Calculated properties

According to r²SCAN, AuIrO4 (C2/c) has a ΔE_f of -0.38 eV per atom.
According to r²SCAN+U, Li2Co2(SO4)3 (Pbcn) has a ΔE_f of -1.75 eV per atom.
At the r²SCAN+U level, MgMn7O12 (Pa-3) shows a ΔE_f of -2.12 eV per atom.
At the r²SCAN level, Fe2Rh (I4/mmm) shows a ΔE_f of -0.19 eV per atom.
At the r²SCAN level, AuGaHfO3 (P-1) shows a ΔE_f of -2.39 eV per atom.
According to r²SCAN, Na2CoAlO4 (Pc) has a ΔE_f of -2.08 eV per atom.
At the r²SCAN+rVV10 level, Nb4Al8C17 (P-3) (no spin) shows a ΔE_f of -0.17 eV per atom.
At the r²SCAN+rVV10 level, LaW2As5 (P-1) shows a ΔE_f of -0.36 eV per atom.